zinc-blende CdTe (F-43m), Ru on Cd's site, charge +2, atom: Cd with 4 Te at 2.81 to 2.97 Å, 4.6 Å from the defect | r2SCAN ΔSCF (remark: such values missed their lab check, which had only other elements) | Cd 3d XPS chemical shift relative to the defect-free host 0.48 eV | Cd 3d initial-state CLS vs. defect-free bulk 0.54 eV | ΔEB(Cd 3d) due to final-state effects (vs. the pristine host) -0.06 eV